Nb₃TiC₂Ge₂ (space group P3m1, trigonal), neutral Ti on the Nb site (Ti_Nb) (site 2 of 3), simulation box of 32 atoms
functional: HSE06
density of states within about 0.4 eV of the Fermi level: 0.384 states/eV per atom

CrHfCN (space group P3m1, trigonal), neutral Cr vacancy defect (Vac_Cr) (site 3 of 3), simulation box of 48 atoms
functional: r2SCAN+rVV10
density of states within about 0.4 eV of the Fermi level: 0.237 states/eV per atom
spin polarisation near the Fermi level: 66.88 %
net spin moment of the cell: 27.77 μB
largest spin moment on one atom: 2.570 μB

Fe14CoGe (space group Cmmm), neutral Co-on-Fe antisite (site 1 of 6), 32-atom cell
functional: PBEsol
density of states within about 0.4 eV of the Fermi level: 0.899 states/eV per atom
spin polarisation near the Fermi level: 0.97 %
net spin moment of the cell: 65.5 μB
largest spin moment on one atom: 2.350 μB

YAu₃ (space group Pmmn, orthorhombic)
functional: vdW-DF2
density of states within about 0.4 eV of the Fermi level: 0.346 states/eV per atom

AuSnSb (space group P3m1)
functional: HSE06
density of states within about 0.4 eV of the Fermi level: 0.405 states/eV per atom

Pt₉AuCu₂ (space group P4/mmm, tetragonal), In substitutional on Au (In_Au), 1 in every 4 substituted
functional: HSE06
density of states within about 0.4 eV of the Fermi level: 0.604 states/eV per atom

MAX-phase Mo₂GaC, B substitutional on C (B_C), 1 in every 8 substituted
functional: r2SCAN+D3(BJ)-ATM+SOC
density of states within about 0.4 eV of the Fermi level: 0.533 states/eV per atom

TbCo₃B₂ (space group P6/mmm, hexagonal), neutral Co vacancy defect (Vac_Co), simulation box of 36 atoms
functional: PBEsol
density of states within about 0.4 eV of the Fermi level: 1.377 states/eV per atom
spin polarisation near the Fermi level: -64.15 %
net spin moment of the cell: 37.8 μB
largest spin moment on one atom: 5.985 μB

Ca₄Cu (space group Pm3̄m, cubic), Au substitutional on Cu (Au_Cu), 1 in every 8 substituted
functional: PBEsol+D3(BJ)
remark: doubtful
density of states within about 0.4 eV of the Fermi level: 1.058 states/eV per atom

Ti₃IrRh₂ (space group P4/mmm, tetragonal)
functional: r2SCAN
density of states within about 0.4 eV of the Fermi level: 0.972 states/eV per atom

WOF₃, isolated sheet
functional: HSE06
density of states within about 0.4 eV of the Fermi level: 0.429 states/eV per atom

AuSnSb₂ (space group I4̄2d, tetragonal), neutral O at an interstitial site (Oᵢ), simulation box of 32 atoms
functional: PBEsol
density of states within about 0.4 eV of the Fermi level: 0.406 states/eV per atom

Cu₆InO₈ (space group Fm3̄m, cubic), C substitutional on O (C_O), 3.12% C-doped
functional: LDA
density of states within about 0.4 eV of the Fermi level: 0.417 states/eV per atom

ZnSc₂Ni (space group P4/mmm, tetragonal)
functional: GAM
density of states within about 0.4 eV of the Fermi level: 0.810 states/eV per atom

Ti₄Ni₂O (space group Fd3̄m, cubic), F substitutional on O (F_O), 1 in every 4 substituted
functional: r2SCAN
density of states within about 0.4 eV of the Fermi level: 0.720 states/eV per atom
spin polarisation near the Fermi level: 24.86 %
net spin moment of the cell: 12.95 μB
largest spin moment on one atom: 0.538 μB

LaPd₅P (space group P4/mmm, tetragonal), Se substitutional on P (Se_P), 1 in every 4 substituted
functional: PBEsol
density of states within about 0.4 eV of the Fermi level: 0.372 states/eV per atom

Y₆C₂PS₃ (space group C2/m, monoclinic)
functional: HSE06
density of states within about 0.4 eV of the Fermi level: 0.149 states/eV per atom

ScSb (space group P6₃/mmc, hexagonal)
functional: HSE12s
remark: doubtful
density of states within about 0.4 eV of the Fermi level: 0.110 states/eV per atom

Nb₂Rh₉Zn (space group P4/mmm, tetragonal), neutral Nb on the Zn site (Nb_Zn), simulation box of 48 atoms
functional: HSE06
density of states within about 0.4 eV of the Fermi level: 0.494 states/eV per atom

Co₆Al₅Ge (space group Cmmm, orthorhombic)
functional: BEEF-vdW
density of states within about 0.4 eV of the Fermi level: 0.499 states/eV per atom
spin polarisation near the Fermi level: 29.38 %
largest spin moment on one atom: 0.333 μB

La₂Ir₄CuGa₃ (space group P4̄m2, tetragonal), neutral Ir vacancy defect (Vac_Ir) (site 2 of 3), simulation box of 30 atoms
functional: HSE06
density of states within about 0.4 eV of the Fermi level: 0.360 states/eV per atom

Ti₄GaAlN₂ (space group P6̄m2, hexagonal), neutral O at an interstitial site (Oᵢ), simulation box of 32 atoms
functional: PBEsol
density of states within about 0.4 eV of the Fermi level: 0.417 states/eV per atom

CrAg₃S₄ (space group I4̄2m, tetragonal), neutral Ag vacancy defect (Vac_Ag) (site 1 of 2), simulation box of 32 atoms
functional: PBEsol
density of states within about 0.4 eV of the Fermi level: 0.368 states/eV per atom
spin polarisation near the Fermi level: 56.23 %
net spin moment of the cell: 2.966 μB
largest spin moment on one atom: 1.092 μB

inverse perovskite Sc₃InN
functional: HSE12s
density of states within about 0.4 eV of the Fermi level: 0.408 states/eV per atom